With vdW-DF2, we obtain for Mo₆GaGe (space group Pm3̄) (remark: doubtful: it includes the strain energy of another functional's geometry) an energy of mixing from Mo3Ge and Mo3Ga in the Pm-3n structure of -8.149 meV/atom.